Calculations on the reaction Si-C + HF → Si-F + H-C of one molecule with one Si-C bond in amorphous SiCN:H dielectric whose H atomic fraction is 39% (represented by Si<sub>36</sub>N<sub>22</sub>C<sub>28</sub>H<sub>54</sub>) (lowest found in a search over such bonds) with r²SCAN+rVV10 (remark: barely checked against measurements; the glass is a bond-switching model; probably about 0.2 eV too low, to judge by coupled cluster on molecules) yield a ΔE‡ (relative to the separated gas molecule and glass) of 0.18 eV.
Calculations on gaseous BiBr⁻ (doublet, anion of: bismuth monobromide) with ωB97X-D3(BJ) yield a Hirshfeld charge on Bi of -0.56 e, a Hirshfeld charge on Br of -0.44 e, a Hirshfeld spin population ρ<sub>spin</sub>(Bi) of 0.95 and a Hirshfeld spin population ρ<sub>spin</sub>(Br) of 0.05.
With PBE0-D3(BJ)//ωB97X-D3(BJ), we obtain for gaseous IrCl3(NH2) (name: amidotrichloroiridium) a relative electronic energy of the quartet state (doublet = 0) of 0.09 eV.
With rev-vdW-DF2//r²SCAN+rVV10, we obtain for the reaction MoOCl4 → MoOCl3* + Cl* at a full inhibitor layer of butylphosphonic acid (bound by BuPO3H2 → PC4H10O3* + ½ H2; 5.6 per nm²) on pristine (100) surface of TiN (1.78 nm² cell) (remark: not checked against measurements; a surface atom is drawn up, over an unknown barrier; from a constrained structure, not a true saddle; its electronic state is in doubt) a TS energy relative to separated reactants of 5.17 eV and a transition-state energy difference between the inhibited and uninhibited surfaces (inhibited − uninhibited, each at its best site) of 9.64 eV.
Calculations on a C atom (bonded to 2 H and C, and to Si and Ti of the surface; one of 2 alike) of intact adsorbed C2H4 on clean C54-TiSi<sub>2</sub>(001) slab (coverage 0.64 per nm²) with PBEsol ΔSCF on r²SCAN+rVV10 geometries (remark: its lab check passed, but had no case like this; the thin slab distorts; the surface is metastable, as it has a lower form) yield an E<sub>B</sub>(C 1s) (E<sub>F</sub> = 0, calibrated to one experimental line) of 284.52 eV.
Calculations on an isolated Mo⁰–Pd⁰ atom pair (lowest electronic state found, relative to the separate atoms) with scalar-relativistic CCSD(T) (remark: not checked against measurements) yield a V(r = 1 Å) of 193.9 eV, a V(r = 1.1 Å) of 119.1 eV, a V(r = 1.2 Å) of 73.54 eV, a V(r = 1.3 Å) of 45.15 eV, a V(r = 1.4 Å) of 27.47 eV and a V(r = 1.5 Å) of 16.54 eV.
With r²SCAN-D4//ωB97X-D3(BJ), we obtain for dissociative electron capture by V(SiH<sub>3</sub>)<sub>3</sub> in the gas phase giving V(SiH<sub>3</sub>)<sub>2</sub> + SiH<sub>3</sub>⁻ (remark: not checked against measurements) a 0 K thermochemical threshold energy of 0.38 eV.
With a mean-field microkinetic model on RPBE//rev-vdW-DF2 (worse than guessing on published processes), we obtain for thermally driven ALD of molybdenum on Mo(321) with [Mo(η5-C5H5)(CO)2(NO)] in the first half-cycle and N<sub>2</sub>H<sub>4</sub> in the second (doses: 10 Pa for 2 s then 100 Pa for 10 s, with 5 s purges) (remark: this model missed its lab check; every site acts as a step edge in the model; the model has no sink for the precursor's carbon, so any that stays limits growth; saturation is unsure, as dense layers rebuild the surface; no growth of Mo, with solid C favoured; that may be false, as this functional puts deposition too far uphill; not yet steady) a net GPC (Mo, 300 °C) of 0.0055 atoms/nm².
With DFT (r2SCAN), we obtain for nitrogen segregated at the Ir(111)∥TiN(001) coincidence interface (one solute atom per 1.02 nm², matched at 16:11 surface cells, rotated by 4.3°, TiN strained by 3.6% and 0.3%) (remark: this method missed its lab check; an idealized interface, with no sites tried inside the TiN) a Rice-Wang embrittlement energy per solute atom, signed negative for embrittlers and positive for cohesion enhancers, solute ending up on the TiN fracture surface of 0.03 eV and a shift in the work of separation per unit interface area due to segregation, for cleavage leaving the solute on TiN of 0.00 J/m².
Calculations on the ligand transfer F* + SiCl4 → Cl* + SiFCl3, which hands Cl to a top Al atom (originally bonded to 3 O and 3 F) on fluorinated α-Al<sub>2</sub>O<sub>3</sub> (0001) surface with an F coverage of 15.3 nm⁻² (1.37 nm² cell) with RPBE//r²SCAN+rVV10 (remark: r2SCAN+rVV10 missed its lab check on barriers; a higher saddle may lie on the way; a surface atom is also pulled from its site) yield a ΔE‡ relative to the adsorbed state of 2.52 eV, a TS energy relative to separated reactants of 2.71 eV, an activation energy of the reverse reaction, measured from the adsorbed products of 0.87 eV and a maximum energy climb along the path through desorption, from any state to a later one of 2.71 eV.
Calculations on RuO4 adsorbed on a full inhibitor layer of butylphosphonic acid (bound by BuPO3H2 → PC4H10O3* + ½ H2; 5.7 per nm²), less one molecule per cell, on bare Ru(0001) surface (1.57 nm² cell, gas at 10 Pa) with transition-state theory on rev-vdW-DF2//r²SCAN+rVV10 (remark: not checked against measurements; it binds more strongly between the inhibitors; the adsorbed precursor is ionized, so this holds only at about one per cell; the reference layer relaxed to a lower form; with estimated vibrations) yield a log10 of the equilibrium site occupancy (fraction of sites) by the intact molecule at 250 °C, neglecting reactions of -0.2.
With DD-r²SCAN, we obtain for Cr on Ga's site in InGaZnO4 in P2/m (with its cations ordered, in its lowest form at each charge) (remark: the supercell may bias an open shell's anisotropy; not checked against measurements) a min eig(P<sub>ij</sub>), elastic dipole tensor, q = +2, E<sub>F</sub> − E<sub>VBM</sub> = 0 (positive for expansion) of -1.7 eV, an intermediate principal value of the elastic dipole tensor (positive = expansive) for charge state +2, Fermi level at the VBM of 3.2 eV and a highest principal component of the elastic dipole tensor, P<sub>max</sub> (charge state +2, Fermi level at the valence band maximum, positive for expansion of the host) of 9.8 eV.